First-principles data

Formula  Symmetry  System  Method  Surface energy γ [J/m²]
petedunnite (CaZnSi2O6)  C2/c  (22-1) surface  r2SCAN meta-GGA  1.13